Computed values

a-HfO2 slab with 6.7 surface OH per nm², reaction O-[C4H12NSi]* + Hf(NO3)4 → O-Hf(NO3)3* + [C4H12NSi]NO3 at a full inhibitor layer of bis(dimethylamino)dimethylsilane (bound by SiMe2(NMe2)2 + H* → SiC4H12N* + C2H7N; 1.7 per nm²), cell footprint 1.19 nm², gas pressure set to 10 Pa
functional: transition-state theory on optB88-vdW//r²SCAN+rVV10
remark: not checked against measurements; an unconfirmed saddle; one patch of a glass that a learned potential made; with estimated vibrations
lg(r_net / s⁻¹) per site, competing pathways excluded, T = 150 °C: -17.6
lg(r_net / s⁻¹) per site, competing pathways excluded, T = 250 °C: -15.0
lg(r_net / s⁻¹) per site, competing pathways excluded, T = 350 °C: -13.2